1. rhombohedral graphite (C) in R-3m, at 4.5 GPa: DFT-LDA (remark: doubtful: the k-mesh, or the interpolation on it, may be too coarse; without LO-TO splitting) highest phonon wavenumber at q = 0 (without LO–TO splitting) 1646 cm^-1 [experiment: C (diamond, Fd-3m) at ambient pressure: highest zone-centre phonon 1332 cm⁻¹ (single crystal, Raman)]
2. cubic In2Ni in Fm-3m, on the lattice of PdIn2: r2SCAN meta-GGA (remark: without LO-TO splitting) highest phonon wavenumber at q = 0 (without LO–TO splitting) 131 cm^-1
3. tetragonal Au2GeHgTe4 in I-42m: PET-MAD-S 1.6 (machine-learned potential) (remark: without LO-TO splitting) highest phonon wavenumber at q = 0 (without LO–TO splitting) 201 cm^-1
4. GeTe2 in P-3m1: DFT (PBEsol) (remark: without LO-TO splitting) highest phonon wavenumber at q = 0 (without LO–TO splitting) 162 cm^-1
5. tetragonal CaSbSr in I4/mmm, at 6 GPa: LDA+SOC (remark: without LO-TO splitting) highest phonon wavenumber at q = 0 (without LO–TO splitting) 238 cm^-1
6. CuAu-ordered copper aluminium diselenide in P-4m2, +1.6% uniaxial strain along [110], other dimensions held: r2SCAN+D3(BJ) (remark: without LO-TO splitting) highest phonon wavenumber at q = 0 (without LO–TO splitting) 375 cm^-1
7. trigonal In4S7Sn in P-3m1, on the lattice of SnIn4Se7: r2SCAN+rVV10 (remark: without LO-TO splitting) highest phonon wavenumber at q = 0 (without LO–TO splitting) 259 cm^-1
8. TiCuAg in I4mm: PET-OMat-S (machine-learned potential) (remark: without LO-TO splitting) highest phonon wavenumber at q = 0 (without LO–TO splitting) 245 cm^-1
9. Cd2YBiO6 in R3: r2SCAN meta-GGA (remark: without LO-TO splitting) highest phonon wavenumber at q = 0 (without LO–TO splitting) 634 cm^-1
10. LaLi4Ag2 in I4/mmm: DFT (PBEsol) (remark: without LO-TO splitting) highest phonon wavenumber at q = 0 (without LO–TO splitting) 401 cm^-1
11. cubic AgGaZr2 in Fm-3m: DFT (PBEsol) (remark: without LO-TO splitting) highest phonon wavenumber at q = 0 (without LO–TO splitting) 190 cm^-1
12. tetragonal Al2ZnZr3 in P4/mmm: DFT (PBEsol) (remark: without LO-TO splitting) highest phonon wavenumber at q = 0 (without LO–TO splitting) 294 cm^-1
13. trigonal AsGa2InSb2 in P3m1, -1.5% biaxial strain in the (10-10) plane: MACE-MPA-0 (machine-learned potential) (remark: without LO-TO splitting) highest phonon wavenumber at q = 0 (without LO–TO splitting) 214 cm^-1
14. tetragonal ordered Sc0.25In0.5Al0.25N in I-4: r2SCAN meta-GGA (remark: without LO-TO splitting) highest phonon wavenumber at q = 0 (without LO–TO splitting) 664 cm^-1
15. orthorhombic AgCs2Se4Ta in Fddd, +1% uniaxial strain along [010]: DFT (PBEsol) (remark: without LO-TO splitting) highest phonon wavenumber at q = 0 (without LO–TO splitting) 279 cm^-1
16. stannite-type AZTS: DFT (PBEsol) (remark: without LO-TO splitting) highest phonon wavenumber at q = 0 (without LO–TO splitting) 330 cm^-1
17. rhombohedral ordered Ga0.6Al0.4As0.2Sb0.8 in R3m: PET-MAD-S 1.6 (machine-learned potential) (remark: without LO-TO splitting) highest phonon wavenumber at q = 0 (without LO–TO splitting) 328 cm^-1
18. hexagonal Hf3ScZr2 in P-62m: DFT (PBEsol) (remark: without LO-TO splitting) highest phonon wavenumber at q = 0 (without LO–TO splitting) 219 cm^-1
19. tetragonal BaFNaS in P4/nmm, +3.6% uniaxial strain along [001]: DFT (PBEsol) (remark: without LO-TO splitting) highest phonon wavenumber at q = 0 (without LO–TO splitting) 316 cm^-1
20. rhombohedral Co3Si4W in R3: GFN1-xTB (tight binding) (remark: without LO-TO splitting) highest phonon wavenumber at q = 0 (without LO–TO splitting) 425 cm^-1
21. tetragonal Al4As5Sc in I-4: r2SCAN meta-GGA (remark: without LO-TO splitting) highest phonon wavenumber at q = 0 (without LO–TO splitting) 344 cm^-1
22. monoclinic CaPbSr2Te4 in P2/m: DFT (PBEsol) (remark: without LO-TO splitting) highest phonon wavenumber at q = 0 (without LO–TO splitting) 175 cm^-1
23. hexagonal ordered Ba0.5Ca0.5As in P-6m2, +2% uniaxial strain along [1-100]: SG4 (remark: without LO-TO splitting) highest phonon wavenumber at q = 0 (without LO–TO splitting) 222 cm^-1
24. tetragonal PbTaTi2 in P4/mmm: DFT (PBEsol) (remark: without LO-TO splitting) highest phonon wavenumber at q = 0 (without LO–TO splitting) 253 cm^-1